RPBE//rev-vdW-DF2 run on CHCC* on Co/Si-terminated CoSi2(110) (remark: the same calculation in rev-vdW-DF2 missed its lab check) finished: formation energy relative to CH4(g) and H2(g) = 5.31 eV
HSE06 (relaxed in HSE06) run on a-InGaZnO (In:Ga:Zn = 3:1:1) with one O atom replaced by N, on a threefold O site with In neighbors at 2.09, 2.12 and 2.15 Å in the pristine host, Fermi energy at the conduction band edge, with respect to ½N2 and ½O2 (remark: a learned potential made the glass; not checked against measurements, and a related check on crystals missed; one site in one model) finished: formation energy in charge state +1 = 5.31 eV, formation energy in charge state 0 = 4.55 eV, formation energy in charge state -1 = 4.47 eV
RPBE//rev-vdW-DF2 run on CoO(acac) surface species on the (0001) facet of Co, acac: acetylacetonate (remark: the same calculation in rev-vdW-DF2 missed its lab check) finished: formation energy w.r.t. Co(s) + CH4(g) + H2O(g) + H2(g) = 6.75 eV
DFT-r2SCAN run on fluorine substituting for oxygen in amorphous gallium zinc oxide with Ga:Zn = 2:1, on a threefold O site with Ga neighbors at 1.84, 1.86 and 1.89 Å in the pristine host, Fermi energy at the conduction band edge, with respect to ½F2 and ½O2 (remark: a learned potential made the glass; not checked against measurements; one site in one model; includes a lasting rearrangement of the glass) finished: formation energy in charge state -1 = 1.52 eV
HISS run on oxygen vacancy near the a-HfO2/a-InGaZn4O7 interface, z = 5.4 Å into a-HfO2 (z = 0 at interface 1), bonding neighbors: 3 Hf, EF = 0 at the a-InGaZn4O7 VBM, O2 molecules as chemical potential reference (remark: one site in one model; the defect moves or rebonds away from this site; not converged with the cell's size; a lower structure may be missing; not checked against measurements) finished: defect formation energy in charge state +2 = -3.20 eV
r2SCAN+rVV10//rev-vdW-DF2 run on CH2CC on Ru(10-11) (remark: the same calculation in rev-vdW-DF2 missed its lab check) finished: formation energy relative to CH4(g) and H2(g) = 2.65 eV
DFT-HSE06 run on O vacancy near the amorphous-Al2O3/bixbyite-In2O3(001) interface, 1.9 Å into the amorphous Al2O3 from interface 1, at a site bonded to 3 Al, Fermi level at the VBM of bixbyite In2O3, against O2 molecules (remark: one site in one model; not checked against measurements) finished: defect formation energy in charge state 0 = 5.89 eV
DFT-r2SCAN run on an O vacancy near the interface of amorphous SiO2 on amorphous InGaZnO4, 4.3 Å into the amorphous SiO2 from interface 2, at a site bonded to 2 Si, Fermi level at the VBM of amorphous InGaZnO4, against O2 molecules (remark: one site in one model; includes a wider rearrangement of the stack; not converged with the cell's size; not checked against measurements) finished: defect formation energy in charge state +2 = 1.32 eV
DFT-HSE06 run on nitrogen substituting for oxygen in amorphous indium zinc oxide with In:Zn = 1:3, fourfold oxygen site, bonds before substitution 1.97, 1.99 and 2.06 Å to Zn and 2.22 Å to In, εF at the CBM, ½N2 and ½O2 as references (remark: a learned potential made the glass; not checked against measurements, and a related check on crystals missed; a single hole may be bound too weakly; one site in one model) finished: formation energy in charge state 0 = 4.75 eV
rev-vdW-DF2 run on Si-terminated C49-TiSi2(021) slab (cell edges a < c < b) with adsorbed SiBr2N(CH3)2 (remark: this method missed its lab check; some starts fell apart, so it may be short-lived) finished: formation energy relative to CH4(g), NH3(g), SiH4(g), HBr(g) and H2(g) = -1.40 eV
DFT-HSE06 run on fluorine substituting for oxygen in amorphous indium gallium oxide with In:Ga = 1:5, O site originally coordinated by two Ga (1.87, 1.94 Å) and one In (2.16 Å), Fermi level at the CBM, referenced to ½F2 and ½O2 (remark: a learned potential made the glass; not checked against measurements; one site in one model) finished: formation energy in charge state +1 = -0.06 eV, formation energy in charge state -1 = -0.33 eV
DD-PBE0 run on one added water molecule (whole or as two hydroxyls) in amorphous InGaZnO4 of low density (5.53 g/cm³), at a site beside a void where it rests at charge 0 as two hydroxyls, with O bonded to Ga at 1.94 Å, In at 2.27 Å, and O bonded to Zn at 1.94 Å, In at 2.09 Å, Fermi level at the conduction band minimum, against water vapour (remark: a learned potential made the glass; not checked against measurements, and a related check on crystals missed; without dispersion; one site in one model) finished: formation energy in charge state 0 = -1.48 eV